Computed values

rhombohedral Sb2SnTe4 [R-3m] by hybrid DFT (HSE06) → theoretical VBM–CBM gap 0.44 eV
rhombohedral CGeSi2 [R3m], (11-20) facet, thickness t = 7.1 Å by DFT (PBE) → theoretical VBM–CBM gap 0.00 eV